Relaxed structures from a DFT study of an extra Ar atom in amorphous Ta4N5

They can include metastable forms, forms that only their symmetry keeps from distorting, and reference structures, such as a clean host or a free molecule. Many lattices were held, and may come from another functional. Learned potentials proposed many of the starting structures, and made any amorphous part.

A cell of the glass with one added Ar atom (1 Ar, 65 N and 52 Ta atoms), relaxed in r2SCAN:
118
Lattice="11.4578 0.0755 -0.0784 0.0746 11.0263 -0.0759 -0.0789 -0.076 11.0974" pbc="T T T"
N 8.729 3.432 -0.019
N 3.701 3.082 0.067
Ta 6.33 7.732 0.087
Ta 10.739 4.702 0.197
Ta 4.469 5.221 0.234
Ta 9.716 10.132 0.202
Ta 0.831 8.625 0.493
N 8.012 8.718 0.523
N 1.491 1.66 0.727
Ta 3.736 8.699 0.716
N 6.587 0.734 0.845
N 0.117 6.56 0.751
N 3.721 10.684 0.793
N 6.368 5.89 1.031
N 10.391 1.066 1.097
Ta 5.456 2.546 1.073
Ta 9.872 7.635 1.156
Ta 8.374 1.774 1.288
N 1.225 4.205 1.251
Ta 8.243 5.018 1.625
N 0.948 10.065 1.803
N 2.43 7.868 1.908
N 5.525 8.676 1.927
N 7.028 3.351 2.004
N 3.564 5.375 2.03
Ta 0.098 2.558 2.08
N 10.115 4.237 2.052
Ta 1.457 6.095 2.119
Ta 2.981 3.461 2.244
N 4.001 1.711 2.31
N 9.6 9.553 2.302
Ta 5.202 11.009 2.336
Ta 2.245 0.485 2.378
Ta 7.612 8.905 2.604
N 8.606 6.993 2.757
Ta 5.657 4.855 2.903
Ta 10.945 11.02 2.902
N 8.845 1.442 3.241
Ta 1.514 8.906 3.469
N 7.723 4.913 3.729
N 0.343 5.956 3.684
N 6.512 10.23 3.726
Ta 10.28 8.081 3.905
Ta 9.845 4.854 3.963
Ta 7.37 2.799 4.064
N 5.434 6.502 4.076
Ta 5.191 8.544 4.087
N 11.335 3.439 4.218
N 2.758 3.542 4.249
N 1.372 10.884 4.174
Ta 4.5 2.118 4.308
Ta 1.37 1.99 4.622
Ta 7.566 6.898 4.739
N 3.249 8.592 4.673
N 8.521 8.836 4.679
Ta 9.964 1.943 4.873
N 5.511 3.895 4.86
Ta 3.326 10.635 5.04
N 0.575 8.357 5.238
Ta 1.12 4.92 5.34
N 9.716 6.456 5.307
Ta 7.707 10.575 5.298
N 8.749 3.502 5.596
N 6.599 1.606 5.734
Ta 11.442 10.498 5.713
N 3.104 1.585 5.822
N 2.997 5.684 5.877
N 6.072 8.08 5.882
N 9.352 0.324 6.009
Ta 5.163 6.17 6.134
Ta 2.365 7.506 6.138
N 0.241 1.446 6.282
Ta 3.315 3.603 6.333
N 7.155 5.679 6.365
Ta 6.553 3.628 6.633
Ta 10.988 7.435 6.691
N 11.322 4.795 6.772
N 1.927 10.211 6.839
Ta 9.224 5.024 6.934
N 4.573 10.607 6.945
N 7.309 10.119 7.131
N 10.764 9.446 7.443
N 4.861 4.564 7.503
Ta 5.982 0.986 7.648
N 4.155 7.511 7.558
Ta 2.97 0.813 7.731
Ta 0.23 2.868 7.709
Ta 5.597 9.129 7.708
N 1.341 7.543 7.899
Ta 9.244 10.834 7.904
N 9.532 6.816 8.022
N 2.363 2.856 8.162
N 7.976 4.135 8.348
N 10.475 1.259 8.445
Ta 1.111 9.498 8.595
N 7.695 1.179 8.909
Ta 4.391 3.309 8.988
Ta 3.041 6.981 9.081
N 4.564 1.191 9.242
Ta 9.116 2.67 9.201
N 1.783 0.286 9.337
Ar 0.245 5.802 9.376
N 6.976 6.839 9.43
N 8.653 9.644 9.459
Ta 8.756 7.608 9.561
N 2.987 5.042 9.687
N 11.187 3.268 9.77
N 5.696 9.251 9.756
Ta 7.364 4.923 10.079
N 2.262 8.542 10.144
Ta 6.99 10.743 10.077
N 11.352 10.032 10.178
Ta 11.374 1.078 10.344
Ta 1.746 3.417 10.397
N 5.808 3.763 10.431
Ta 3.07 0.972 10.627
N 4.326 7.056 10.679
N 9.028 5.972 10.961

A cell of the glass after its guest was taken out (65 N and 52 Ta atoms), relaxed in r2SCAN:
117
Lattice="11.4578 0.0755 -0.0784 0.0746 11.0263 -0.0759 -0.0789 -0.076 11.0974" pbc="T T T"
N 3.652 3.095 0.027
Ta 6.355 7.716 0.096
Ta 4.432 5.234 0.22
Ta 10.733 4.766 0.257
N 0.264 6.593 0.319
Ta 9.736 10.105 0.267
Ta 0.819 8.611 0.413
N 8.091 8.636 0.547
Ta 3.771 8.729 0.674
N 1.482 1.613 0.767
N 3.741 10.717 0.781
N 6.664 0.766 0.889
Ta 5.464 2.553 1.008
N 10.406 0.994 1.123
N 6.34 5.91 1.053
Ta 9.924 7.506 1.198
Ta 8.476 1.925 1.29
N 1.175 4.155 1.283
Ta 8.248 5.038 1.633
N 2.43 7.883 1.805
N 0.941 10.021 1.838
N 5.546 8.689 1.911
N 6.957 3.352 2.039
N 9.872 3.78 1.958
N 3.494 5.383 1.995
Ta 1.438 6.105 1.958
Ta 0.065 2.519 2.102
Ta 2.972 3.451 2.237
N 4.037 1.72 2.304
N 9.644 9.497 2.318
Ta 5.235 11.008 2.32
Ta 2.259 0.446 2.394
Ta 7.624 8.863 2.605
N 8.572 6.99 2.784
Ta 5.66 4.874 2.895
Ta 10.957 10.983 2.955
N 8.893 1.49 3.327
Ta 1.475 8.812 3.448
Ta 10.179 5.266 3.499
N 7.788 4.898 3.728
N 0.704 6.13 3.732
N 6.537 10.213 3.721
Ta 10.272 8.119 3.959
Ta 7.364 2.8 4.071
N 5.428 6.491 4.093
Ta 5.207 8.537 4.119
N 2.792 3.515 4.229
N 11.332 3.562 4.157
N 1.351 10.841 4.176
Ta 4.506 2.067 4.326
Ta 1.373 2.004 4.618
Ta 7.594 6.836 4.743
N 3.226 8.542 4.661
N 8.505 8.81 4.722
N 5.517 3.859 4.819
Ta 9.969 2.035 4.967
Ta 3.282 10.593 5.043
N 9.78 6.412 5.295
N 0.531 8.387 5.321
Ta 7.724 10.586 5.304
Ta 1.097 4.944 5.393
N 6.543 1.552 5.71
N 8.59 3.376 5.731
N 3.094 1.561 5.822
Ta 11.444 10.494 5.753
N 2.979 5.692 5.894
N 6.056 8.079 5.903
N 9.375 0.336 6.014
Ta 5.153 6.174 6.156
Ta 2.353 7.513 6.19
N 0.256 1.482 6.283
Ta 3.308 3.608 6.309
N 7.145 5.655 6.364
Ta 6.557 3.588 6.601
Ta 11.016 7.341 6.792
N 11.341 4.841 6.88
Ta 9.234 4.943 6.907
N 1.935 10.169 6.852
N 4.565 10.57 6.969
N 7.318 10.121 7.138
N 4.843 4.56 7.498
N 10.744 9.422 7.469
N 4.12 7.517 7.58
Ta 2.98 0.805 7.735
Ta 5.972 0.964 7.654
Ta 5.607 9.118 7.743
Ta 0.258 2.9 7.765
Ta 9.249 10.823 7.921
N 1.272 7.449 8.012
N 9.556 6.716 8.052
N 2.379 2.875 8.153
N 7.985 4.16 8.334
N 10.463 1.278 8.465
Ta 1.099 9.513 8.621
N 7.687 1.165 8.91
Ta 4.364 3.294 8.961
Ta 2.976 7.008 9.107
N 4.556 1.199 9.245
Ta 9.089 2.652 9.213
N 1.76 0.326 9.312
N 6.999 6.879 9.413
N 8.674 9.643 9.495
Ta 8.804 7.584 9.575
N 11.112 3.487 9.712
N 2.851 5.101 9.726
N 5.716 9.276 9.805
Ta 7.345 4.929 10.011
N 2.318 8.649 10.127
Ta 7.025 10.754 10.113
N 11.346 10.074 10.182
Ta 11.37 1.117 10.345
Ta 1.666 3.532 10.376
N 5.759 3.827 10.407
Ta 3.012 1.005 10.65
N 4.341 7.057 10.666
N 9.007 5.97 10.937
N 8.44 3.395 11.003

A cell of the glass with one added Ar atom (1 Ar, 65 N and 52 Ta atoms), relaxed in r2SCAN:
118
Lattice="11.4578 0.0755 -0.0784 0.0746 11.0263 -0.0759 -0.0789 -0.076 11.0974" pbc="T T T"
N 9.057 6.063 -0.087
N 3.615 3.127 -0.038
N 8.721 3.442 0.096
Ta 10.727 4.772 0.147
Ta 4.444 5.199 0.141
N 0.248 6.558 0.142
Ta 6.373 7.662 0.091
Ta 9.735 10.076 0.215
Ta 0.925 8.588 0.445
N 8.043 8.704 0.508
Ta 3.876 8.815 0.629
N 1.434 1.625 0.705
N 3.735 10.783 0.739
N 6.582 0.719 0.859
Ta 5.437 2.545 0.942
N 6.354 5.827 1.028
N 10.38 1.066 1.112
N 1.185 4.167 1.211
Ta 9.918 7.544 1.169
Ta 8.356 1.721 1.353
Ta 8.21 4.967 1.657
Ta 1.516 6.167 1.697
N 2.582 7.937 1.744
N 0.954 10.048 1.778
N 5.575 8.698 1.895
N 6.924 3.311 2.017
N 3.556 5.378 1.966
Ta 0.06 2.6 2.076
N 10.235 4.648 2.124
N 4.022 1.712 2.244
Ta 2.991 3.457 2.198
N 9.639 9.482 2.316
Ta 5.247 11.018 2.284
Ta 2.249 0.481 2.35
N 0.162 7.508 2.486
Ta 7.603 8.882 2.568
N 8.506 7.029 2.709
Ta 5.608 4.833 2.882
Ta 10.965 10.963 2.9
N 8.865 1.321 3.284
Ta 1.546 8.81 3.378
N 7.706 4.853 3.734
N 6.508 10.21 3.733
Ta 10.268 8.264 3.959
Ta 7.339 2.727 4.07
N 11.225 3.238 4.084
Ta 9.75 4.645 4.064
Ar 1.162 5.52 4.135
N 5.456 6.465 4.12
Ta 5.183 8.526 4.061
Ta 4.489 1.987 4.241
N 2.838 3.429 4.165
N 1.406 10.8 4.158
Ta 1.41 1.965 4.58
N 3.239 8.463 4.579
Ta 7.566 6.874 4.697
N 5.467 3.779 4.844
N 8.49 8.773 4.779
Ta 9.924 1.869 4.936
Ta 3.337 10.534 5.088
N 9.857 6.337 5.222
N 0.549 8.247 5.234
Ta 7.669 10.544 5.346
N 8.682 3.406 5.684
Ta 11.457 10.444 5.685
N 6.604 1.531 5.761
N 3.135 1.579 5.779
N 6.074 8.139 5.859
N 9.358 0.217 6.031
N 3.033 5.734 6.064
Ta 3.47 3.702 6.167
Ta 5.206 6.265 6.21
N 0.284 1.388 6.278
N 7.18 5.685 6.346
Ta 2.369 7.662 6.304
Ta 6.596 3.602 6.619
Ta 11.024 7.324 6.828
N 2.016 10.003 6.796
Ta 9.219 4.976 6.977
N 4.563 10.616 6.979
N 11.246 4.796 7.111
N 7.317 10.127 7.195
N 10.774 9.401 7.436
N 4.964 4.6 7.485
N 4.202 7.629 7.572
Ta 2.954 0.855 7.667
Ta 5.984 0.991 7.679
Ta 1.69 5.214 7.662
Ta 0.124 2.759 7.773
Ta 5.607 9.165 7.778
Ta 9.268 10.766 7.924
N 2.267 2.979 8.011
N 9.568 6.739 8.074
N 1.148 7.278 8.18
N 7.979 4.123 8.395
N 10.408 1.249 8.492
Ta 1.154 9.409 8.555
Ta 4.276 3.363 8.9
N 7.654 1.138 8.962
Ta 3.055 7.174 9.114
N 1.722 0.277 9.222
N 4.477 1.241 9.184
Ta 9.045 2.654 9.302
N 6.986 6.84 9.393
N 2.775 5.122 9.544
N 8.664 9.592 9.458
Ta 8.773 7.575 9.576
N 11.051 3.3 9.78
N 5.662 9.256 9.843
Ta 7.329 4.916 10.124
Ta 7.032 10.7 10.128
N 2.363 8.747 10.156
N 11.354 9.975 10.17
Ta 11.355 0.992 10.326
Ta 1.63 3.482 10.308
N 5.786 3.712 10.35
Ta 2.957 1.016 10.566
N 4.359 7.03 10.685

A cell of the glass after its guest was taken out (65 N and 52 Ta atoms), relaxed in r2SCAN:
117
Lattice="11.4578 0.0755 -0.0784 0.0746 11.0263 -0.0759 -0.0789 -0.076 11.0974" pbc="T T T"
N 9.156 6.119 0.046
N 8.719 3.472 0.08
Ta 6.331 7.775 0.111
Ta 10.72 4.696 0.15
Ta 4.477 5.203 0.155
N 0.377 6.565 0.214
Ta 0.889 8.629 0.282
Ta 9.749 10.039 0.284
N 7.856 9.019 0.47
Ta 3.826 8.792 0.602
N 1.433 1.606 0.733
N 3.741 10.77 0.702
N 6.609 0.731 0.888
Ta 5.435 2.539 0.94
N 6.34 5.832 1.002
N 10.384 1.018 1.131
N 1.161 4.169 1.201
Ta 8.365 1.756 1.323
Ta 10.208 7.415 1.353
Ta 8.214 5.029 1.705
N 2.488 7.876 1.687
Ta 1.525 6.127 1.825
N 0.964 9.976 1.768
N 5.526 8.65 1.942
N 6.937 3.343 2.015
N 3.558 5.35 1.995
Ta 0.037 2.584 2.105
N 10.159 4.48 2.127
N 4 1.698 2.206
Ta 2.941 3.433 2.167
Ta 2.249 0.426 2.333
N 9.733 9.371 2.296
Ta 5.224 10.999 2.275
Ta 7.635 8.917 2.556
N 8.516 7.059 2.709
Ta 5.592 4.829 2.866
Ta 10.991 10.921 2.903
N 0.228 6.932 3.04
N 8.867 1.408 3.251
Ta 1.496 8.709 3.373
N 6.534 10.219 3.703
N 7.732 4.875 3.757
Ta 10.258 8.219 3.997
Ta 5.181 8.543 4.049
Ta 7.344 2.772 4.085
N 11.315 3.342 4.14
N 2.799 3.462 4.132
Ta 9.84 4.695 4.11
N 5.471 6.477 4.094
N 1.387 10.766 4.123
Ta 4.476 2.014 4.191
N 3.223 8.461 4.532
Ta 1.407 1.975 4.562
Ta 7.571 6.887 4.711
N 5.446 3.8 4.838
N 8.473 8.788 4.809
Ta 9.961 1.915 4.897
Ta 3.307 10.546 5.024
N 9.811 6.363 5.305
N 0.544 8.296 5.306
Ta 7.689 10.594 5.319
N 3.141 1.587 5.74
N 8.716 3.438 5.685
Ta 11.454 10.467 5.691
N 6.612 1.563 5.761
N 2.965 5.725 5.946
N 6.074 8.124 5.852
N 9.372 0.263 6.008
Ta 3.447 3.71 6.124
Ta 5.198 6.245 6.157
Ta 2.362 7.606 6.21
N 0.298 1.404 6.265
N 7.165 5.694 6.364
Ta 6.575 3.607 6.635
Ta 11.018 7.314 6.835
N 2.025 10.047 6.775
N 4.573 10.646 6.929
Ta 9.173 5.005 7.01
N 11.209 4.798 7.114
N 7.319 10.151 7.17
N 10.772 9.407 7.424
N 4.912 4.612 7.452
N 4.17 7.62 7.504
Ta 2.951 0.869 7.633
Ta 1.66 5.203 7.609
Ta 6.004 1.005 7.691
Ta 5.592 9.176 7.699
Ta 0.103 2.756 7.77
Ta 9.268 10.742 7.894
N 2.244 2.993 7.971
N 1.2 7.317 8.115
N 9.608 6.75 8.158
N 7.94 4.126 8.421
N 10.367 1.249 8.472
Ta 1.164 9.468 8.529
Ta 4.255 3.379 8.887
N 7.624 1.095 9.033
Ta 3.079 7.165 9.075
N 1.701 0.342 9.196
N 4.462 1.248 9.158
Ta 8.995 2.614 9.282
N 8.72 9.567 9.447
N 2.769 5.124 9.493
N 7.072 6.823 9.506
Ta 8.843 7.565 9.683
N 11.038 3.295 9.758
N 5.649 9.204 9.766
N 2.402 8.777 10.076
N 11.339 10.051 10.147
Ta 7.336 4.912 10.18
Ta 7.057 10.594 10.189
Ta 11.349 1.081 10.344
Ta 1.633 3.532 10.269
N 5.782 3.719 10.324
Ta 2.939 1.035 10.561
N 4.336 7.01 10.67
N 3.533 3.074 11.049

A cell of the glass after its guest was taken out (65 N and 52 Ta atoms), relaxed in r2SCAN:
117
Lattice="11.4578 0.0755 -0.0784 0.0746 11.0263 -0.0759 -0.0789 -0.076 11.0974" pbc="T T T"
N 9.084 6.032 -0.058
N 8.589 3.433 -0.042
Ta 6.351 7.727 0.084
Ta 10.673 4.681 0.153
Ta 4.441 5.216 0.194
Ta 9.751 10.096 0.249
N 0.233 6.565 0.29
Ta 0.857 8.613 0.377
N 8.06 8.697 0.524
N 1.472 1.643 0.718
Ta 3.771 8.735 0.712
N 3.745 10.728 0.727
N 6.646 0.765 0.885
Ta 5.444 2.581 0.957
N 6.325 5.853 1.011
N 10.393 1.007 1.097
N 1.12 4.197 1.218
Ta 9.985 7.532 1.224
Ta 8.414 1.843 1.293
Ta 8.211 5.067 1.711
N 2.409 7.853 1.804
N 0.953 10.025 1.781
Ta 1.322 6.118 1.937
N 5.566 8.671 1.909
N 6.947 3.366 2.04
N 9.935 3.996 2.006
N 3.503 5.368 1.99
Ta 0.034 2.544 2.088
N 4.004 1.718 2.193
Ta 2.925 3.455 2.165
Ta 2.264 0.457 2.342
N 9.684 9.465 2.303
Ta 5.246 11.025 2.257
Ta 7.634 8.901 2.587
N 8.509 7.03 2.733
Ta 5.59 4.847 2.885
Ta 10.984 10.965 2.914
N 11.284 6.256 3.083
N 8.893 1.463 3.279
Ta 1.539 8.855 3.409
N 6.54 10.255 3.697
N 7.799 4.892 3.775
Ta 10.313 8.12 3.891
Ta 10.008 4.87 3.973
Ta 7.369 2.799 4.084
N 2.81 3.483 4.132
N 5.465 6.496 4.097
Ta 5.218 8.556 4.068
N 1.404 10.838 4.145
Ta 4.485 2.032 4.193
N 11.321 3.4 4.159
Ta 1.412 2.012 4.575
N 3.274 8.514 4.584
Ta 7.609 6.894 4.739
N 8.546 8.813 4.72
N 5.456 3.83 4.834
Ta 9.979 1.929 4.925
Ta 3.34 10.587 5.038
N 0.585 8.229 5.22
Ta 7.724 10.585 5.286
N 9.77 6.412 5.363
N 6.617 1.577 5.741
N 8.732 3.441 5.658
Ta 11.472 10.467 5.682
N 3.147 1.613 5.753
N 6.108 8.144 5.858
N 9.399 0.261 6.004
N 2.953 5.744 5.95
Ta 3.436 3.738 6.126
Ta 5.217 6.252 6.157
Ta 2.369 7.62 6.214
N 0.312 1.399 6.267
N 7.165 5.696 6.365
Ta 6.581 3.623 6.619
Ta 10.991 7.417 6.84
N 2.015 10.06 6.781
N 4.581 10.641 6.936
Ta 9.241 4.96 6.959
N 11.24 4.768 7.133
N 7.337 10.153 7.138
N 4.911 4.616 7.446
N 10.785 9.414 7.43
N 4.196 7.626 7.529
Ta 2.969 0.876 7.648
Ta 1.668 5.213 7.631
Ta 5.997 1.004 7.655
Ta 5.623 9.182 7.724
Ta 0.152 2.741 7.796
Ta 9.251 10.76 7.889
N 2.29 2.987 8.008
N 9.609 6.743 8.117
N 1.194 7.33 8.102
N 7.97 4.139 8.362
N 10.41 1.227 8.466
Ta 1.186 9.457 8.553
Ta 4.28 3.378 8.881
N 7.659 1.113 8.959
Ta 3.076 7.182 9.091
N 1.762 0.317 9.234
N 4.503 1.258 9.174
Ta 9.025 2.606 9.219
N 2.741 5.153 9.528
N 7.033 6.834 9.452
N 8.705 9.593 9.47
Ta 8.823 7.562 9.639
N 11.011 3.315 9.764
N 5.722 9.239 9.787
Ta 7.342 4.895 10.092
Ta 7.064 10.695 10.147
N 2.365 8.742 10.161
N 11.359 10.04 10.159
Ta 11.388 1.055 10.326
Ta 1.618 3.525 10.296
N 5.763 3.757 10.349
Ta 3 1.023 10.585
N 4.327 7.048 10.706
N 3.538 3.084 11.042

A cell of the glass after its guest was taken out (65 N and 52 Ta atoms), relaxed in r2SCAN:
117
Lattice="11.4578 0.0755 -0.0784 0.0746 11.0263 -0.0759 -0.0789 -0.076 11.0974" pbc="T T T"
N 9.121 6.093 -0.06
N 3.626 3.093 -0.004
N 8.684 3.431 -0.038
Ta 6.402 7.724 0.074
Ta 4.454 5.212 0.216
Ta 10.711 4.719 0.251
N 0.313 6.577 0.343
Ta 9.815 10.06 0.293
Ta 0.87 8.566 0.381
N 8.024 8.827 0.519
Ta 3.776 8.666 0.688
N 1.502 1.578 0.834
N 3.707 10.646 0.774
N 6.694 0.716 0.953
Ta 5.457 2.522 0.969
N 6.356 5.849 1.039
N 10.374 1.018 1.102
N 1.169 4.145 1.197
Ta 9.935 7.478 1.28
Ta 8.424 1.891 1.377
Ta 8.225 5.096 1.818
N 2.423 7.844 1.808
N 0.883 9.952 1.85
N 5.535 8.644 1.92
N 6.945 3.321 2.045
N 3.484 5.324 2.007
Ta 1.424 6.037 2.001
Ta 0.061 2.535 2.113
N 9.928 3.945 2.084
N 4.005 1.662 2.242
Ta 2.93 3.389 2.162
Ta 5.223 10.97 2.261
Ta 2.243 0.371 2.403
N 9.624 9.498 2.365
Ta 7.56 8.928 2.596
N 8.403 7.052 2.704
Ta 5.589 4.817 2.894
N 11.434 7.293 2.903
Ta 10.962 11.01 2.967
N 8.873 1.487 3.354
Ta 10.626 5.385 3.526
Ta 1.45 8.73 3.466
N 7.563 4.901 3.745
N 6.459 10.225 3.756
Ta 7.308 2.797 4.078
N 5.404 6.475 4.092
Ta 10.173 8.412 4.111
Ta 5.169 8.504 4.091
N 2.784 3.466 4.189
N 11.395 3.547 4.176
N 1.338 10.797 4.185
Ta 4.478 2.007 4.26
Ta 1.386 1.967 4.612
N 3.208 8.548 4.644
Ta 7.536 6.824 4.718
N 8.331 8.814 4.783
N 5.417 3.814 4.887
Ta 9.98 2.057 4.978
Ta 3.232 10.583 5.091
N 9.706 6.452 5.178
Ta 1.308 4.844 5.29
Ta 7.708 10.642 5.324
N 0.478 8.335 5.373
N 6.518 1.532 5.739
N 8.547 3.401 5.694
N 3.127 1.544 5.829
Ta 11.412 10.511 5.78
N 3.104 5.687 5.851
N 6.02 8.058 5.887
N 9.337 0.44 6.061
Ta 5.167 6.181 6.178
Ta 2.382 7.485 6.168
N 0.241 1.496 6.289
Ta 3.423 3.565 6.263
N 7.153 5.647 6.374
Ta 11.158 6.932 6.619
Ta 6.539 3.546 6.653
N 11.384 4.852 6.783
N 1.968 10.169 6.846
Ta 9.136 4.906 6.913
N 4.59 10.582 6.997
N 7.33 10.134 7.152
N 4.882 4.555 7.544
N 10.8 9.61 7.544
N 4.148 7.516 7.57
Ta 6.018 0.958 7.74
Ta 0.262 2.947 7.717
Ta 5.619 9.117 7.738
Ta 3.013 0.828 7.757
Ta 9.27 10.842 7.921
N 9.686 6.657 8.03
N 1.308 7.451 7.991
N 2.388 2.89 8.121
N 7.904 4.159 8.371
N 10.448 1.314 8.528
Ta 1.119 9.488 8.566
Ta 4.352 3.294 8.973
N 7.692 1.132 9.051
Ta 3.008 6.995 9.085
Ta 9.083 2.705 9.187
N 1.781 0.322 9.308
N 4.551 1.188 9.274
N 7.104 6.849 9.443
Ta 8.91 7.542 9.54
N 8.764 9.594 9.474
N 11.124 3.534 9.664
N 2.882 5.095 9.682
N 5.74 9.213 9.794
N 2.339 8.609 10.117
Ta 7.382 4.924 10.159
N 11.425 10.077 10.211
Ta 7.121 10.627 10.197
Ta 1.673 3.598 10.308
Ta -0.029 1.044 10.413
N 5.784 3.77 10.421
Ta 2.99 0.989 10.697
N 4.383 7.025 10.653
